Simulation summary

amorphous Si68Mg22B10 oxynitride with 25% N / r²SCAN+rVV10 (remark: a learned potential made the glass) / phonon heat capacity C_v(500 K) in the harmonic approximation 1.01 J/g·K / phonon heat capacity C_v(600 K) in the harmonic approximation 1.08 J/g·K
amorphous 73.8SiO2·23.6ZrO2·2.6P2O5 / r²SCAN+rVV10 (remark: a learned potential made the glass) / phonon heat capacity C_v(100 K) in the harmonic approximation 0.241 J/g·K / phonon heat capacity C_v(150 K) in the harmonic approximation 0.369 J/g·K / phonon heat capacity C_v(200 K) in the harmonic approximation 0.473 J/g·K / phonon heat capacity C_v(250 K) in the harmonic approximation 0.559 J/g·K / phonon heat capacity C_v(300 K) in the harmonic approximation 0.630 J/g·K / phonon heat capacity C_v(400 K) in the harmonic approximation 0.737 J/g·K
amorphous Pb11.4Ge4.3As25.7Se58.6 / r²SCAN+rVV10 (remark: a learned potential made the glass) / phonon heat capacity C_v(500 K) in the harmonic approximation 0.266 J/g·K / phonon heat capacity C_v(600 K) in the harmonic approximation 0.267 J/g·K
amorphous Hf75Si9Zr9Ta7 oxide / r²SCAN+rVV10 (remark: a learned potential made the glass) / phonon heat capacity C_v(500 K) in the harmonic approximation 0.351 J/g·K / phonon heat capacity C_v(600 K) in the harmonic approximation 0.364 J/g·K
amorphous Al66Ta21Hf13 oxide / r²SCAN+rVV10 (remark: a learned potential made the glass) / phonon heat capacity C_v(100 K) in the harmonic approximation 0.147 J/g·K / phonon heat capacity C_v(150 K) in the harmonic approximation 0.242 J/g·K / phonon heat capacity C_v(200 K) in the harmonic approximation 0.323 J/g·K / phonon heat capacity C_v(250 K) in the harmonic approximation 0.388 J/g·K / phonon heat capacity C_v(300 K) in the harmonic approximation 0.439 J/g·K / phonon heat capacity C_v(400 K) in the harmonic approximation 0.507 J/g·K
amorphous 60.9La2O3·13Al2O3·17.4ZrO2·8.7HfO2 / r²SCAN+rVV10 (remark: a learned potential made the glass) / phonon heat capacity C_v(100 K) in the harmonic approximation 0.174 J/g·K / phonon heat capacity C_v(150 K) in the harmonic approximation 0.248 J/g·K / phonon heat capacity C_v(200 K) in the harmonic approximation 0.300 J/g·K / phonon heat capacity C_v(250 K) in the harmonic approximation 0.336 J/g·K / phonon heat capacity C_v(300 K) in the harmonic approximation 0.361 J/g·K / phonon heat capacity C_v(400 K) in the harmonic approximation 0.391 J/g·K
amorphous Ag5As37S58 / r²SCAN+rVV10 (remark: a learned potential made the glass) / phonon heat capacity C_v(100 K) in the harmonic approximation 0.277 J/g·K / phonon heat capacity C_v(150 K) in the harmonic approximation 0.353 J/g·K / phonon heat capacity C_v(200 K) in the harmonic approximation 0.397 J/g·K / phonon heat capacity C_v(250 K) in the harmonic approximation 0.423 J/g·K / phonon heat capacity C_v(300 K) in the harmonic approximation 0.439 J/g·K / phonon heat capacity C_v(400 K) in the harmonic approximation 0.457 J/g·K
amorphous Si58C19H16O7 at 2.292 g/cm³ / r²SCAN+rVV10 (remark: a learned potential made the glass) / phonon heat capacity C_v(500 K) in the harmonic approximation 1.01 J/g·K / phonon heat capacity C_v(600 K) in the harmonic approximation 1.06 J/g·K
amorphous 34.9In2O3·23.8Ga2O3·41.3ZrO2 / r²SCAN+rVV10 (remark: a learned potential made the glass) / phonon heat capacity C_v(500 K) in the harmonic approximation 0.487 J/g·K / phonon heat capacity C_v(600 K) in the harmonic approximation 0.502 J/g·K
amorphous N52Si48 at 2.982 g/cm³ / r²SCAN+rVV10 (remark: a learned potential made the glass) / phonon heat capacity C_v(100 K) in the harmonic approximation 0.165 J/g·K / phonon heat capacity C_v(150 K) in the harmonic approximation 0.320 J/g·K / phonon heat capacity C_v(200 K) in the harmonic approximation 0.465 J/g·K / phonon heat capacity C_v(250 K) in the harmonic approximation 0.590 J/g·K / phonon heat capacity C_v(300 K) in the harmonic approximation 0.695 J/g·K / phonon heat capacity C_v(400 K) in the harmonic approximation 0.848 J/g·K
amorphous 51Ta2O5·31Al2O3·18Nb2O5 / r²SCAN+rVV10 (remark: a learned potential made the glass) / phonon heat capacity C_v(500 K) in the harmonic approximation 0.451 J/g·K / phonon heat capacity C_v(600 K) in the harmonic approximation 0.470 J/g·K
amorphous 52.4Al2O3·38.1Y2O3·9.5ZrO2 / r²SCAN+rVV10 (remark: a learned potential made the glass) / phonon heat capacity C_v(100 K) in the harmonic approximation 0.204 J/g·K / phonon heat capacity C_v(150 K) in the harmonic approximation 0.327 J/g·K / phonon heat capacity C_v(200 K) in the harmonic approximation 0.428 J/g·K / phonon heat capacity C_v(250 K) in the harmonic approximation 0.506 J/g·K / phonon heat capacity C_v(300 K) in the harmonic approximation 0.565 J/g·K / phonon heat capacity C_v(400 K) in the harmonic approximation 0.643 J/g·K
amorphous Ge15Sb54Se31 / r²SCAN+rVV10 (remark: a learned potential made the glass) / phonon heat capacity C_v(100 K) in the harmonic approximation 0.190 J/g·K / phonon heat capacity C_v(150 K) in the harmonic approximation 0.217 J/g·K / phonon heat capacity C_v(200 K) in the harmonic approximation 0.229 J/g·K / phonon heat capacity C_v(250 K) in the harmonic approximation 0.235 J/g·K / phonon heat capacity C_v(300 K) in the harmonic approximation 0.238 J/g·K / phonon heat capacity C_v(400 K) in the harmonic approximation 0.242 J/g·K
amorphous Si0.84Ba0.06Al0.05B0.05O1.328N0.375 / r²SCAN+rVV10 (remark: a learned potential made the glass) / phonon heat capacity C_v(500 K) in the harmonic approximation 0.877 J/g·K / phonon heat capacity C_v(600 K) in the harmonic approximation 0.936 J/g·K
Fe71Ta17B12 glass / r²SCAN (remark: a learned potential made the glass) / phonon heat capacity C_v(500 K) in the harmonic approximation 0.336 J/g·K / phonon heat capacity C_v(600 K) in the harmonic approximation 0.341 J/g·K
amorphous Si87B13 oxynitride with 23% N / r²SCAN+rVV10 (remark: a learned potential made the glass) / phonon heat capacity C_v(500 K) in the harmonic approximation 0.991 J/g·K / phonon heat capacity C_v(600 K) in the harmonic approximation 1.06 J/g·K
amorphous Fe67P18Si10Ni5 / r²SCAN (remark: a learned potential made the glass) / phonon heat capacity C_v(100 K) in the harmonic approximation 0.251 J/g·K / phonon heat capacity C_v(150 K) in the harmonic approximation 0.350 J/g·K / phonon heat capacity C_v(200 K) in the harmonic approximation 0.405 J/g·K / phonon heat capacity C_v(250 K) in the harmonic approximation 0.438 J/g·K / phonon heat capacity C_v(300 K) in the harmonic approximation 0.458 J/g·K / phonon heat capacity C_v(400 K) in the harmonic approximation 0.480 J/g·K
Zr56Ti33Si11 glass / r²SCAN (remark: a learned potential made the glass) / phonon heat capacity C_v(500 K) in the harmonic approximation 0.348 J/g·K / phonon heat capacity C_v(600 K) in the harmonic approximation 0.351 J/g·K
amorphous Al80Mg20 oxynitride with 9% N / r²SCAN+rVV10 (remark: a learned potential made the glass) / phonon heat capacity C_v(500 K) in the harmonic approximation 1.03 J/g·K / phonon heat capacity C_v(600 K) in the harmonic approximation 1.08 J/g·K
amorphous In91Hf9 oxide / r²SCAN+rVV10 (remark: a learned potential made the glass) / phonon heat capacity C_v(100 K) in the harmonic approximation 0.159 J/g·K / phonon heat capacity C_v(150 K) in the harmonic approximation 0.229 J/g·K / phonon heat capacity C_v(200 K) in the harmonic approximation 0.283 J/g·K / phonon heat capacity C_v(250 K) in the harmonic approximation 0.321 J/g·K / phonon heat capacity C_v(300 K) in the harmonic approximation 0.348 J/g·K / phonon heat capacity C_v(400 K) in the harmonic approximation 0.381 J/g·K
Ni50Pd50 glass (at.%) / r²SCAN (remark: a learned potential made the glass; some cells are partly ordered) / phonon heat capacity C_v(500 K) in the harmonic approximation 0.296 J/g·K / phonon heat capacity C_v(600 K) in the harmonic approximation 0.298 J/g·K
amorphous (In2O3)0.62(Ga2O3)0.38 / r²SCAN+rVV10 (remark: a learned potential made the glass) / phonon heat capacity C_v(500 K) in the harmonic approximation 0.462 J/g·K / phonon heat capacity C_v(600 K) in the harmonic approximation 0.476 J/g·K
amorphous 33.3Bi2O3·66.7PbO / r²SCAN+rVV10 (remark: a learned potential made the glass; the cells have voids) / phonon heat capacity C_v(500 K) in the harmonic approximation 0.232 J/g·K / phonon heat capacity C_v(600 K) in the harmonic approximation 0.236 J/g·K
amorphous B25C65N10 (ρ = 2.802 g/cm³) / r²SCAN+rVV10 (remark: a learned potential made the glass) / phonon heat capacity C_v(100 K) in the harmonic approximation 0.0991 J/g·K / phonon heat capacity C_v(150 K) in the harmonic approximation 0.246 J/g·K / phonon heat capacity C_v(200 K) in the harmonic approximation 0.424 J/g·K / phonon heat capacity C_v(250 K) in the harmonic approximation 0.609 J/g·K / phonon heat capacity C_v(300 K) in the harmonic approximation 0.786 J/g·K / phonon heat capacity C_v(400 K) in the harmonic approximation 1.09 J/g·K
amorphous Sb16Te76Se8 / r²SCAN+rVV10 (remark: a learned potential made the glass) / phonon heat capacity C_v(500 K) in the harmonic approximation 0.201 J/g·K / phonon heat capacity C_v(600 K) in the harmonic approximation 0.202 J/g·K
amorphous 92.5SiO2·7.5B2O3 / r²SCAN+rVV10 (remark: a learned potential made the glass) / phonon heat capacity C_v(500 K) in the harmonic approximation 0.992 J/g·K / phonon heat capacity C_v(600 K) in the harmonic approximation 1.06 J/g·K
amorphous Ge28Sb39Se33 / r²SCAN+rVV10 (remark: a learned potential made the glass) / phonon heat capacity C_v(500 K) in the harmonic approximation 0.262 J/g·K / phonon heat capacity C_v(600 K) in the harmonic approximation 0.263 J/g·K
amorphous Al41Mg27Hf18Si14 oxide / r²SCAN+rVV10 (remark: a learned potential made the glass) / phonon heat capacity C_v(100 K) in the harmonic approximation 0.185 J/g·K / phonon heat capacity C_v(150 K) in the harmonic approximation 0.305 J/g·K / phonon heat capacity C_v(200 K) in the harmonic approximation 0.405 J/g·K / phonon heat capacity C_v(250 K) in the harmonic approximation 0.485 J/g·K / phonon heat capacity C_v(300 K) in the harmonic approximation 0.547 J/g·K / phonon heat capacity C_v(400 K) in the harmonic approximation 0.632 J/g·K
amorphous C95H5 at 3.254 g/cm³ / r²SCAN+rVV10 (remark: a learned potential made the glass; the glass is under strong stress) / phonon heat capacity C_v(100 K) in the harmonic approximation 0.0418 J/g·K / phonon heat capacity C_v(150 K) in the harmonic approximation 0.133 J/g·K / phonon heat capacity C_v(200 K) in the harmonic approximation 0.270 J/g·K / phonon heat capacity C_v(250 K) in the harmonic approximation 0.433 J/g·K / phonon heat capacity C_v(300 K) in the harmonic approximation 0.606 J/g·K / phonon heat capacity C_v(400 K) in the harmonic approximation 0.931 J/g·K
amorphous B68N5H27 (at.%, ρ = 1.439 g/cm³) / r²SCAN+rVV10 (remark: a learned potential made the glass) / phonon heat capacity C_v(500 K) in the harmonic approximation 1.96 J/g·K / phonon heat capacity C_v(600 K) in the harmonic approximation 2.16 J/g·K
Fe63Ta14Nb8P15 glass / r²SCAN (remark: a learned potential made the glass) / phonon heat capacity C_v(500 K) in the harmonic approximation 0.330 J/g·K / phonon heat capacity C_v(600 K) in the harmonic approximation 0.333 J/g·K
amorphous Zr63N37 / r²SCAN (remark: a learned potential made the glass; some cells are partly ordered) / phonon heat capacity C_v(500 K) in the harmonic approximation 0.373 J/g·K / phonon heat capacity C_v(600 K) in the harmonic approximation 0.380 J/g·K